First-principles data

r2SCAN meta-GGA gives Ca1 Ir3 Zr2 [P4/mmm, No. 123] a theoretical band gap Eg of 0.0 eV. r2SCAN+rVV10 gives SrPmAgTe3 [P21/m] (remark: 4f levels left out) a theoretical band gap Eg of 0.8 eV. HSE06 hybrid DFT predicts that (NH4)2SO4 [Pna21] has a theoretical band gap Eg of 7.3 eV. HSE06 hybrid DFT gives Ba3(VO)2(PO4)4 [P-1] a theoretical band gap Eg of 3.2 eV. HSE06 hybrid DFT gives C₂H₅Cd₂N₅O₈S₂ [P1̄, No. 2] a theoretical band gap Eg of 4.2 eV. HSE06 hybrid DFT predicts that F1 O4 Pa1 V1 [C2/m, No. 12] has a theoretical band gap Eg of 2.5 eV. HSE06 hybrid DFT predicts that As1 F8 Sb1 [P2₁/m, No. 11] has a theoretical band gap Eg of 5.5 eV. HSE06 hybrid DFT predicts that Ag1 K1 Np1 Te3 [Cmcm, No. 63] has a theoretical band gap Eg of 1.3 eV. r2SCAN meta-GGA predicts that C1 Ca2 Ir1 Zn1 [P4/mmm, No. 123] has a theoretical band gap Eg of 0.0 eV. HSE06 hybrid DFT gives Ag1 In1 Mg1 Se3 [Cm, No. 8] a theoretical band gap Eg of 1.2 eV. HSE06 hybrid DFT gives C₁₂H₁₁N₃O₇ [P1̄, No. 2] a theoretical band gap Eg of 3.1 eV. HSE06 hybrid DFT gives Na4Sr2SiP4 [Cc] a theoretical band gap Eg of 1.6 eV. HSE06 hybrid DFT predicts that Ni1 O4 Te1 [P2₁/c, No. 14] has a theoretical band gap Eg of 2.7 eV. HSE06 hybrid DFT gives Br6 Ca1 K2 Mg1 [P2₁/c, No. 14] a theoretical band gap Eg of 5.7 eV. HSE06 hybrid DFT predicts that C1 La4 S2 Se1 [P2/m, No. 10] has a theoretical band gap Eg of 0.0 eV. r2SCAN meta-GGA predicts that Ca2 Pt7 [R3̄m, No. 166] has a theoretical band gap Eg of 0.0 eV. HSE06 hybrid DFT predicts that C22H18N4O2S2 [P-1] has a theoretical band gap Eg of 2.8 eV. HSE06 hybrid DFT predicts that Ag1 F6 Pd2 [P4₂/mnm, No. 136] has a theoretical band gap Eg of 1.0 eV. HSE06 hybrid DFT predicts that Bi2 In4 Mg1 [Cmmm, No. 65] has a theoretical band gap Eg of 0.0 eV. HSE06 hybrid DFT gives C₂₁H₁₃BF₂N₂S [P1̄, No. 2] a theoretical band gap Eg of 2.0 eV. r2SCAN+U gives Ni1 O6 Sb1 Sn1 [C2/c, No. 15] a theoretical band gap Eg of 0.6 eV. HSE06 hybrid DFT gives La1 Pd1 Se3 Y1 [P2₁/m, No. 11] a theoretical band gap Eg of 0.5 eV. r2SCAN meta-GGA gives La4 Ru1 Sn2 [C2/m, No. 12] a theoretical band gap Eg of 0.0 eV. HSE06 hybrid DFT gives Am2 Mo1 O9 Ra3 [P3̄m1, No. 164] a theoretical band gap Eg of 0.5 eV. HSE06 hybrid DFT predicts that N1 O4 Y1 [Aem2, No. 39] has a theoretical band gap Eg of 4.7 eV. HSE06 hybrid DFT predicts that Cr1 Li4 S8 U3 [C2/m, No. 12] has a theoretical band gap Eg of 0.0 eV. HSE06 hybrid DFT gives S8 Ti5 [C2/m, No. 12] a theoretical band gap Eg of 0.2 eV. HSE06 hybrid DFT gives As2 O6 Sr1 [P6₃/mcm, No. 193] a theoretical band gap Eg of 5.6 eV. HSE06 hybrid DFT predicts that Au3 Na1 Se4 Ti1 [P4̄3m, No. 215] has a theoretical band gap Eg of 1.0 eV. HSE06 hybrid DFT gives O12 Sr3 Ti5 [C2/c, No. 15] a theoretical band gap Eg of 2.4 eV. HSE06 hybrid DFT predicts that TlTeF5 [Pnma] has a theoretical band gap Eg of 5.8 eV. r2SCAN meta-GGA predicts that Ba3 Ca8 Sr3 [C2/m, No. 12] has a theoretical band gap Eg of 0.0 eV.